Calculated properties

Cs2K2PtC2I2 (space group C2/m) / r2SCAN+rVV10 / shear modulus 10 GPa / Young's modulus 27 GPa
Li3MnBiTe (space group R-3m) / r2SCAN+rVV10 / calculated band gap 1.0 eV
Cs8CrO5(N3)3F (space group P1) / r2SCAN+rVV10 / calculated band gap 0.6 eV
Zn3MoO6 (space group R3) / r2SCAN meta-GGA / density 4.99 g/cm³ / energy above competing phases 177 meV/atom / cohesive energy 4.38 eV/atom
Sc6AgGaC2 (space group Fm-3m) / GGA-PBEsol / shear modulus 57 GPa / Young's modulus 145 GPa
Ba3GaTiN4 (space group C2/c) / r2SCAN meta-GGA / formation energy -1.0 eV per atom
Cs2SnI4Cl2 (space group C2/m) / r2SCAN meta-GGA / formation energy -1.3 eV per atom
Cu3InAlBi3 (space group P-1), no spin / r2SCAN+rVV10 / formation energy -0.1 eV per atom